{"formula": "TeSe2", "sg": "C2", "xc": "DFT-LDA", "remark": "doubtful: it relaxed to a cell whose proportions differ from the given one's by over 8%", "alloy formation energy referenced to the P3121 phases of selenium and tellurium [meV atom⁻¹]": -9.697}